Formula	Space group	System	Theory	Result
TiPdSi2	Pmn21	(100) surface, 5.9 Å film	r2SCAN+rVV10	theoretical electronic band gap 0.00 eV
WP (tungsten phosphide)	P-6m2, #187	(11-20) facet, 8.0 Å thin film	PBEsol	γ_surf 2.69 J m-2